Calculated properties

Task: estimate the r2SCAN result for NbRhGa (space group P-6m2).
Answer: interband part of Im ε(ω) at a photon energy of 0.5 eV 9.7, interband part of Im ε(ω) at a photon energy of 0.75 eV 3.8, interband part of Im ε(ω) at a photon energy of 1 eV 8.0, interband part of Im ε(ω) at a photon energy of 1.25 eV 15, interband part of Im ε(ω) at a photon energy of 1.5 eV 26 and interband part of Im ε(ω) at a photon energy of 2 eV 33

Task: estimate the r2SCAN result for Cu3Ag (space group C2/m).
Answer: interband part of Im ε(ω) at a photon energy of 3 eV 6.0 and interband part of Im ε(ω) at a photon energy of 5 eV 5.1

Task: estimate the r2SCAN result for Zr6AgAl (space group I4/mmm, #139).
Answer: interband part of Im ε(ω) at a photon energy of 3 eV 14 and interband part of Im ε(ω) at a photon energy of 5 eV 8.3

Q: What does r2SCAN give for Ba2Au4Ge3Sb (space group P-4m2)?
A: The interband part of Im ε(ω) at a photon energy of 0.5 eV is 69, the interband part of Im ε(ω) at a photon energy of 0.75 eV is 39, the interband part of Im ε(ω) at a photon energy of 1 eV is 28, the interband part of Im ε(ω) at a photon energy of 1.25 eV is 18, the interband part of Im ε(ω) at a photon energy of 1.5 eV is 15 and the interband part of Im ε(ω) at a photon energy of 2 eV is 12.

Q: What does r2SCAN give for W3Rh5 (space group Amm2, #38)?
A: The interband part of Im ε(ω) at a photon energy of 3 eV is 29 and the interband part of Im ε(ω) at a photon energy of 5 eV is 12.

Q: What does r2SCAN give for LaRuRh2B (space group P4/mmm, #123)?
A: The interband part of Im ε(ω) at a photon energy of 3 eV is 16 and the interband part of Im ε(ω) at a photon energy of 5 eV is 13.

Q: What does r2SCAN give for YZrPt6 (space group P4/mmm, #123)?
A: The interband part of Im ε(ω) at a photon energy of 3 eV is 26 and the interband part of Im ε(ω) at a photon energy of 5 eV is 12.

Q: What does r2SCAN give for Sr2Pd3Au (space group R-3m, #166)?
A: The interband part of Im ε(ω) at a photon energy of 3 eV is 9.7 and the interband part of Im ε(ω) at a photon energy of 5 eV is 5.2.

Task: estimate the r2SCAN result for DyRhIn5 (space group P4/mmm, #123).
Answer: interband part of Im ε(ω) at a photon energy of 0.5 eV 33, interband part of Im ε(ω) at a photon energy of 0.75 eV 32, interband part of Im ε(ω) at a photon energy of 1 eV 30, interband part of Im ε(ω) at a photon energy of 1.25 eV 25, interband part of Im ε(ω) at a photon energy of 1.5 eV 26 and interband part of Im ε(ω) at a photon energy of 2 eV 25

Task: estimate the r2SCAN+rVV10 result for SrY4Se5 (space group C2/m, #12).
Answer: interband part of Im ε(ω) at a photon energy of 0.5 eV 58, interband part of Im ε(ω) at a photon energy of 0.75 eV 40, interband part of Im ε(ω) at a photon energy of 1 eV 24, interband part of Im ε(ω) at a photon energy of 1.25 eV 9.4, interband part of Im ε(ω) at a photon energy of 1.5 eV 5.2 and interband part of Im ε(ω) at a photon energy of 2 eV 2.3

Task: estimate the r2SCAN result for Sr3Pd2Ge4 (space group C2/m, #12).
Answer: interband part of Im ε(ω) at a photon energy of 3 eV 10 and interband part of Im ε(ω) at a photon energy of 5 eV 5.2

Task: estimate the r2SCAN result for V3MoCr2 (space group P4/mmm, #123).
Answer: interband part of Im ε(ω) at a photon energy of 0.5 eV 84, interband part of Im ε(ω) at a photon energy of 0.75 eV 38, interband part of Im ε(ω) at a photon energy of 1 eV 30, interband part of Im ε(ω) at a photon energy of 1.25 eV 25, interband part of Im ε(ω) at a photon energy of 1.5 eV 29 and interband part of Im ε(ω) at a photon energy of 2 eV 31

Q: What does r2SCAN give for Pt2PdGa (space group Fmmm, #69)?
A: The interband part of Im ε(ω) at a photon energy of 3 eV is 15 and the interband part of Im ε(ω) at a photon energy of 5 eV is 6.8.

Q: What does r2SCAN give for SrPd6Bi4 (space group P-6m2, #187)?
A: The interband part of Im ε(ω) at a photon energy of 0.5 eV is 110, the interband part of Im ε(ω) at a photon energy of 0.75 eV is 51, the interband part of Im ε(ω) at a photon energy of 1 eV is 28, the interband part of Im ε(ω) at a photon energy of 1.25 eV is 27, the interband part of Im ε(ω) at a photon energy of 1.5 eV is 21 and the interband part of Im ε(ω) at a photon energy of 2 eV is 11.

Task: estimate the r2SCAN result for Ba6AuZn5 (space group Cmmm, #65).
Answer: interband part of Im ε(ω) at a photon energy of 0.5 eV 38, interband part of Im ε(ω) at a photon energy of 0.75 eV 21, interband part of Im ε(ω) at a photon energy of 1 eV 21, interband part of Im ε(ω) at a photon energy of 1.25 eV 18, interband part of Im ε(ω) at a photon energy of 1.5 eV 11 and interband part of Im ε(ω) at a photon energy of 2 eV 11

Task: estimate the r2SCAN+rVV10 result for InGe2SbTe5 (space group P3m1, #156).
Answer: interband part of Im ε(ω) at a photon energy of 0.5 eV 17, interband part of Im ε(ω) at a photon energy of 0.75 eV 35, interband part of Im ε(ω) at a photon energy of 1 eV 28, interband part of Im ε(ω) at a photon energy of 1.25 eV 28, interband part of Im ε(ω) at a photon energy of 1.5 eV 23 and interband part of Im ε(ω) at a photon energy of 2 eV 33